Computed values

[r2SCAN, of the electrons alone, at long wavelengths] ferroelectric LiNbO3: birefringence = 0.060, refraction index = 2.213 [measured: size of the birefringence 0.09 (single crystal, at 589 nm), refractive index 2.21 (at 1550 nm)]
[phonons alone in r2SCAN, at 300 K] La2O (space group P4/mmm, No. 123): electronic mean free path ℓ at T = 300 K from r²SCAN, with any spin–orbit coupling correction included = 1.9 nm, r2SCAN electron-phonon resistivity at 300 K, SOC-corrected where applicable = 57.24 μΩ·cm
[PBEsol] AlBeY (space group P-6m2, No. 187): shear modulus G = 63 GPa, modulus of elasticity in tension = 150 GPa
[r2SCAN] NZP-type CaO24P6Ti4: heat of formation = -2.85 eV atom⁻¹
[r2SCAN] Be3GeMgN4 (space group P3m1, No. 156): shear modulus G = 147 GPa, modulus of elasticity in tension = 351 GPa
[r2SCAN+U] ilmenite-type CuO3V (space group R-3, No. 148): volume per atom = 9.9 Å³/atom
[strained cells' stresses (r2SCAN+U+rVV10)] double perovskite Cl6Cs2CuSb, temperature: 300, bands: hse06, carriers: electrons, doping: 19: P-wave modulus M as provided to AMSET = 54 GPa
[phonons alone in r2SCAN, at 300 K] C2CoNd (space group Amm2, No. 38): electronic mean free path ℓ at T = 300 K calculated with r²SCAN = 5.3 nm
[r2SCAN+rVV10] Ge4Te3Se (space group P63mc): lattice thermal conductivity along the most conductive direction at 300 K (BTE, r2SCAN) = 4.62 W m⁻¹ K⁻¹
[r2SCAN+rVV10] Bi2KTe3Y4 (space group R-3m, No. 166): volume per atom = 32.2 Å³/atom
[PBEsol] Cs5Se6V2 (space group C2/m, No. 12): calculated lowest direct bandgap = 0.29 eV, calculated band gap in the presence of spin-orbit coupling = 0.19 eV
[r2SCAN] HgSn4(10-10) surface (space group P6/mmm, No. 191): vacuum work function = 4.14 eV
[r2SCAN] Ca5Ir3O12 (space group P-62m, No. 189): shear modulus G = 72 GPa, modulus of elasticity in tension = 183 GPa
[r2SCAN, from the optical spectrum] SiTi8 (space group I4/mmm, No. 139): intraband plasma frequency = 2.89 eV
[r2SCAN] FHKNa (space group R3m, No. 160): shear modulus G = 17 GPa, modulus of elasticity in tension = 43 GPa
[r2SCAN+DMFT at 600 K with a fixed double counting, paramagnetic, with an assumed rate for phonons] CoPt2 (space group I41/amd, No. 141): dc resistivity ρ at T = 600 K (DMFT) = 39 μΩ·cm